| Crystal | Space group | Functional | Result |
|---|---|---|---|
| Y3Rh3In2Sn | Amm2 | DFT (r2SCAN) | wavelength (dip in reflectance) 620 nm; reflectance (dip in reflectance) 43 % |
| C16H10Cu3N7S3 | P1 | r2SCAN+rVV10 | calculated band gap 1.43 eV |
| KTaSBr4 | C2 | r2SCAN+rVV10 shifted to the HSE06 gap | refractive index at 589 nm (at 30° from a) 2.22; refractive index at 589 nm (at 10° from c) 2.26; refractive index at 589 nm (along b) 2.41 |
| YPdGe | Imm2 | DFT (r2SCAN) | electrons per atom (filled shells, Y 4d) 2.0; band centre from the Fermi level (filled shells, Y 4d) -2.60 eV; electrons per atom (filled shells, Pd 4d) 9.2; band centre from the Fermi level (filled shells, Pd 4d) -3.51 eV; electrons per atom (filled shells, Ge 4s) 1.4; band centre from the Fermi level (filled shells, Ge 4s) -8.90 eV |
| ZrHSeCl | R3m | r2SCAN+rVV10 | calculated band gap 2.15 eV |
| C₂₄H₃₈Cu₄I₆N₄O₄ | P1̄ | r2SCAN+rVV10 | nearest neighbours (N–H) 1.03 Å; nearest neighbours (H–C) 1.08 Å; nearest neighbours (N–C) 1.35 Å; nearest neighbours (C–C) 1.38 Å; nearest neighbours (C–O) 1.42 Å; nearest neighbours (N–Cu) 1.96 Å |
| Ac₂Ta₂O₇Cl₂ | C2/m | hybrid DFT (HSE06) | calculated least direct gap 4.54 eV; calculated band gap with spin-orbit coupling 4.37 eV; calculated least direct gap with spin-orbit coupling 4.48 eV |
| C₆H₁₄ClGdN₁₀O₇ | P1̄ | r2SCAN+rVV10 | gap slope with pressure 59.8 meV/GPa; calculated gap slope with log volume -1.13 eV; calculated least direct gap slope with log volume -1.08 eV; log moment slope with log volume 0.00; hydrostatic bulk modulus 18.8 GPa |